First-principles data

We ran r2SCAN ΔSCF on r2SCAN+rVV10 geometries on a Si atom (bonded to 3 H and N) of intact adsorbed SiH3(NiPr2) on fluorinated (-111) facet of m-HfO2 (θ_F = 18.3 nm⁻²) (surface coverage 0.76 nm⁻²) (remark: its lab check passed, but had no case like this; the surface is metastable, as it has a lower form; a bond of the surface opens) and found that its E_B(Si 2p3/2) (adsorbate-free surface E_vac = 0, calibrated to one experimental line) is 106.84 eV. We ran PBEsol ΔSCF on r2SCAN geometries on a pair made of Ta replacing Zr and N replacing O in monoclinic ZrO2 (charge 0, on the O site with 4 Zr at 2.15 to 2.27 Å, atom: Ta with 1 N at 1.98 Å and 6 O at 1.98 to 2.23 Å, part of the defect) (remark: such values missed their lab check, which had only other elements; the frozen core may make Ta's shifts 10 to 20% too large) and found that its Ta 4f core-level shift with respect to Ta_Zr in the +1 charge state is -0.76 eV. We ran r2SCAN on HSE06 geometries on interstitial Co in zinc blende GaAs [F-43m] (charge +1, spin 1, about Td symmetry, nucleus: Ga with 4 As at 2.41 to 2.49 Å and 1 Co at 2.57 Å, 2.57 Å from the atom with the most spin, mean of 4 alike) (remark: the isotropic part lacks core polarization; in a test radical the isotropic part was over 25% off the all-electron value) and found that its gallium-69 contact hyperfine constant is -1.03 MHz and its Ga-69 dipolar hyperfine constant A_dip (A∥ = A_iso + 2A_dip) is -1.47 MHz. When Mg/Nb co-doped orthorhombic Pbcn HfO2 with 3.12% Mg and 6.25% Nb on the cation sites (zero external stress, random alloy modelled by one Hf29Nb2MgO64 SQS) is calculated with DFT (r2SCAN) (remark: not checked against measurements), the energy referenced to the polar Pca21 structure is 10.4 meV per formula unit.